Calculated properties

Crystal; Space group; Case; Functional; Remark; Result
ring fragment cyclo[CCHCHCHCH] adsorbed on the Al-terminated Ni2Al3(10-11) facet; -; -; rev-vdW-DF2; this method missed its lab check; reaction energy of formation from gaseous CH4 and gaseous H2 4.78 eV
Ru(10-10) + 1.1 Cl nm⁻² (terrace); -; etch step *RuCl3 + *Cl → RuCl4(g) (the Ru is an adatom, and takes Cl from the terrace), 0.92 nm² cell; r²SCAN+rVV10; "not checked against measurements; r2SCAN+rVV10's magnetism here may be an artefact"; activation energy Ea 0.54 eV
fluorinated MgO(111), with 13.1 F per nm²; -; reaction Mg* + F* + SiCl4(g) → MgCl* + SiFCl3(g) at a top Mg atom (originally bonded to 3 O and 3 F), 1.22 nm² cell; RPBE//r²SCAN+rVV10; not checked against measurements; reaction energy of the ligand's uptake 0.45 eV
CHCCCH* → CHCCC* + H* on Al/Ru-terminated RuAl(110); -; -; rev-vdW-DF2; not checked against measurements; energy of reaction with all species adsorbed separately 0.15 eV
cubic GaAs; -; (Si_As–V_As) defect complex, charge +2, Cs symmetry, local vibrational mode: the highest of 3, mainly a stretch of Ga-Si; HSE06 at r²SCAN's lattice; -; harmonic frequency calculated in the 64-atom host supercell with one k-point 427 cm⁻¹
lone Ru adatom on biaxially stretched single-layer WSe2 (1.5% tensile strain); -; -; rev-vdW-DF2; the same calculation in r2SCAN+rVV10 missed its lab check on barriers; minimum activation energy for surface diffusion by hopping 1.083 eV
wurtzite BeO; P63mc; Rh_Be; HSE06; -; "nearest-neighbour Rh–O distance, charge state -1 2.06 Å; off-center distance of the Rh dopant, charge state -1 0.14 Å; nearest-neighbour Rh–O distance, charge state -2 2.04 Å; off-center distance of the Rh dopant, charge state -2 0.26 Å; nearest-neighbour Rh–O distance, charge state -3 2.01 Å; off-center distance of the Rh dopant, charge state -3 0.37 Å"
initially bare rutile GeO2(110), after adsorbing 2.8 HF per nm²; -; 1.07 nm² cell; r²SCAN+rVV10; sensitive to the slab's thickness; "initial-state mean Bader charge of the surface oxygen atoms that go on to bond 1 added H -1.23 e; mean Bader charge of surface O bonded to 1 added H, after modification -1.24 e; average initial length of the O–Ge back bonds left unbroken by the modification, for surface O atoms that bond to 1 added H 1.787 Å; mean interatomic distance along intact O–Ge back bonds in the modified surface, for surface O binding 1 added H 1.922 Å"
Mo(110)-(2×1) with 0.5 ML of O in threefold hollow sites; -; "surface Mo atom (bonded to O and 10 Mo, and to N of the adsorbate; 0.9 Å below the adsorbate-free surface's top heavy atom; one of 2 alike) beside reacted Hf(NEtMe)4 (split into C9H24HfN3 (on Mo and O) and C3H8N (on Mo)), coverage 0.55 per nm²"; RPBE ΔSCF on r²SCAN+rVV10 geometries; "its lab check passed, but had no case like this; other products may be lower"; "EB(Mo 3d5/2) (EF = 0, calibrated to one experimental line) 227.95 eV; Mo 3d5/2 binding energy shift relative to the substrate peak 0.06 eV"
cubic Y2O3; -; Cl_O, charge -1, spin 1, about C1 symmetry, nucleus: Cl with 4 Y at 2.54 to 2.75 Å and 2 O at 2.90 Å, part of the defect, 2.66 Å from the atom with the most spin; r²SCAN on HSE06 geometries; "the isotropic part lacks core polarization; in a test radical the isotropic part was over 25% off the all-electron value"; "isotropic hyperfine parameter A_iso of chlorine-35 6.55 MHz; anisotropic ³⁵Cl hyperfine parameter b (A∥ = a + 2b) 0.39 MHz"
one silicon atom adsorbed on a 1T-phase PtS2 monolayer; -; -; transition-state theory on r²SCAN+rVV10; "this method missed its lab check on barriers; the program warned about an electronic state"; "adatom hop rate per path along the easy diffusion direction at 25 °C 5.3e+08 s⁻¹; adatom hop rate per path along the easy diffusion direction at 100 °C 3.2e+09 s⁻¹; adatom hop rate per path along the easy diffusion direction at 250 °C 2.6e+10 s⁻¹; adatom hop rate per path along the easy diffusion direction at 400 °C 8e+10 s⁻¹"
HfF4 surface with (-111) orientation; -; reaction Hf* + 4 F* + H(Me2amd)(g) → Hf vacancy + HfF3(Me2amd)(g) + HF(g) (Me2amd = N,N'-dimethylacetamidinate) at a top Hf atom (originally bonded to 6 F), 1.78 nm² cell; RPBE//r²SCAN+rVV10; r2SCAN+rVV10 missed its lab check on which materials etch; overall reaction energy per removed atom 1.62 eV